Calculated properties

Task: estimate the PBE0 result for orthorhombic MoGa2 (Fddd).
Answer: volume per atom 15 Å^3/atom

Task: estimate the r2SCAN, with faces that a learned potential relaxed and DFT didn't result for orthorhombic Cs2K2MgIn2As4 (Pccm).
Answer: formation energy of a 5 nm nanoparticle from MLIP-relaxed slabs (no DFT relaxation) -0.588 eV per atom